Simulation summary

## Ba3LaTi4O12 (P4/mmm), Cs atom occupying a Ba lattice site (Cs_{Ba}) (site 2 of 3), 1 in 6
HSE06 results
remark: doubtful: it includes the strain energy of another functional's geometry
substitution energy E_sub: 3.23 eV

## LiO (P42/mnm), Na substituting for Li, 1 in 16
LDA results
remark: doubtful: it includes the strain energy of another functional's geometry
substitution energy E_sub: 1.16 eV

## Co2In3 (P-3m1), Ni atom occupying a Co lattice site (Ni_{Co}), 1 in 12
r2SCAN results
remark: doubtful: the cells may differ in a second way, such as a distortion that only some of them made, so their differences needn't come from the stated change
substitution energy E_sub: -1.14 eV

## La2Pd4AuSb3 (C222), Cu atom occupying a Pd lattice site (Cu_{Pd}) (site 2 of 3), 1 in 12
TM results
remark: doubtful: it includes the strain energy of another functional's geometry
substitution energy E_sub: 0.76 eV

## CaCo5 (P6/mmm), Ta atom occupying a Ca lattice site (Ta_{Ca}), 1 in 6
LDA results
remark: doubtful: it includes the strain energy of another functional's geometry
substitution energy E_sub: -0.68 eV

## Ti4AuZnC2 (P-6m2), N atom occupying a C lattice site (N_{C}), 1 in 8
BEEF-vdW results
remark: doubtful: it includes the strain energy of another functional's geometry
substitution energy E_sub: -1.76 eV

## Y3Al4Ge2 (P31m), As substituting for Ge, 1 in 6
r2SCAN results
substitution energy E_sub: -0.46 eV

## In5GaP4Sb2 (Pm), Sn atom occupying an In lattice site (Sn_{In}) (site 1 of 5), 1 in 10
mBEEF results
remark: doubtful: it includes the strain energy of another functional's geometry
substitution energy E_sub: 1.17 eV

## ZrTi2H4 (Fd-3m), Sn atom occupying a Ti lattice site (Sn_{Ti}), 1 in 16
HSE06 results
remark: doubtful: it includes the strain energy of another functional's geometry
substitution energy E_sub: -0.50 eV

## chalcopyrite silver aluminum diselenide, Te atom occupying a Se lattice site (Te_{Se}), 1 in 16
MS0 results
remark: doubtful: it includes the strain energy of another functional's geometry
substitution energy E_sub: 0.64 eV

## potassium tetraoxorhenate(VII) (C2/c), Cs atom occupying a K lattice site (Cs_{K}), 1 in 4
HSE06 results
remark: doubtful: it includes the strain energy of another functional's geometry
substitution energy E_sub: 0.08 eV

## rhombohedral LaAlO3 (R-3c), W substituting for La, 1 in 8
HSE06 results
remark: doubtful: it includes the strain energy of another functional's geometry
substitution energy E_sub: 9.06 eV

## TiMo3C2N2 (P3m1), P atom occupying a C lattice site (P_{C}) (next to 3 Mo and 3 Ti), 1 in 8
r2SCAN results
substitution energy E_sub: 0.22 eV

## Hf4SiN2 (Cmcm), Al atom occupying a Si lattice site (Al_{Si}), 1 in 4
r2SCAN results
substitution energy E_sub: 1.04 eV

## Mg2Au4AgZn (P4/mmm), Cu substituting for Mg (14-fold site), 1 in 8
r²SCAN+SOC results
remark: doubtful: it includes the strain energy of another functional's geometry
substitution energy E_sub: 1.46 eV

## L12 Au3Cu, Hf atom occupying a Cu lattice site (Hf_{Cu}), 1 in 8
r2SCAN results
substitution energy E_sub: -1.25 eV

## Sc2SbSe (Pnma), Sn atom occupying a Sb lattice site (Sn_{Sb}), 1 in 8
r2SCAN results
substitution energy E_sub: 0.84 eV

## TiRuAl5 (P4/mmm), Zr atom occupying a Ti lattice site (Zr_{Ti}), 1 in 4
PBEsol results
substitution energy E_sub: -0.52 eV

## La5Ru3Al2 (I213), Fe substituting for Ru, 1 in 12
r²SCAN+rVV10 results
remark: doubtful: it includes the strain energy of another functional's geometry
substitution energy E_sub: 1.61 eV

## benitoite-type BaSi4O9, Sb atom occupying a Si lattice site (Sb_{Si}) (6-fold site), 1 in 8
GAM results
remark: doubtful: it includes the strain energy of another functional's geometry
substitution energy E_sub: 4.35 eV

## SrMg2SnSi (I4mm), Ga atom occupying a Sn lattice site (Ga_{Sn}), 1 in 5
PBEsol results
substitution energy E_sub: 0.15 eV

## monoclinic H2CdO2, Ga atom occupying a Cd lattice site (Ga_{Cd}), 1 in 6
MACE-MPA-0 (machine-learned potential) results
substitution energy E_sub: -0.67 eV

## 2H-TaS2 (P63/mmc), Sb substituting for S, 1 in 16
LDA results
remark: doubtful: it includes the strain energy of another functional's geometry
substitution energy E_sub: 2.48 eV

## Al2PAs (R3), Zn atom occupying an Al lattice site (Zn_{Al}) (site 3 of 4), 1 in 16
MS-B86bl results
remark: doubtful: it includes the strain energy of another functional's geometry
substitution energy E_sub: 1.20 eV